Q: What does PET-OMat-S (machine-learned potential) give for Rb3K3Cd6As4P2 (No. 12)?
A: The GH is 16.49 GPa, the Young's modulus E in the Hill approximation is 40.67 GPa, the maximum zone-centre vibrational frequency of the computational cell is 277.9 1/cm, the excess enthalpy over a mechanical mixture of P-3m1 RbKCd2P2 and P-3m1 RbKCd2As2 is 0.801 meV atom⁻¹, the ν (Hill average) is 0.233 and the speed of sound (longitudinal, polycrystalline) is 3.405 km/s.

Task: estimate the PBEsol result for Nb3MoRu2 (No. 123).
Answer: GH 77.66 GPa, Young's modulus E in the Hill approximation 210.8 GPa, elastic stiffness constant C11 336.0 GPa, elastic stiffness constant C12 220.3 GPa, elastic stiffness constant C13 180.0 GPa and elastic stiffness constant C33 380.5 GPa

Q: What does PBEsol give for NaAgIn2Te4 (No. 121)?
A: The GH is 8.59 GPa, the Young's modulus E in the Hill approximation is 23.77 GPa, the elastic stiffness constant C11 is 39.74 GPa, the elastic stiffness constant C12 is 30.49 GPa, the elastic stiffness constant C13 is 29.33 GPa and the elastic stiffness constant C33 is 46.61 GPa.

Task: estimate the MACE-MPA-0+D3(BJ) (machine-learned potential) result for HfSn2S6 (No. 12).
Answer: GH 25.34 GPa, Young's modulus E in the Hill approximation 64.20 GPa and ν (Hill average) 0.267